Q: What does DFT (r2SCAN) give for V3Mn2Ga2 in R-3m?
A: The abs(CQ) for Ga is 15.4 MHz and the highest pure quadrupole resonance frequency of gallium is 7.71 MHz.

Q: What does r²SCAN+rVV10 give for Cs2Te3 in #36?
A: The mean atoms-in-molecules (AIM) basin volume for Cs is 40.9 Å^3 and the mean atoms-in-molecules (AIM) basin volume for Te is 47.1 Å^3.

Task: estimate the r²SCAN+rVV10 result for UEuBr6 in #15.
Answer: U magnetic moment 2.16 μB

Q: What does DFT (r2SCAN) give for Mo5WV2 in #139?
A: The optical dielectric constant (real part, 633 nm) is -2.4 and the Im(ε) at 633 nm is 27.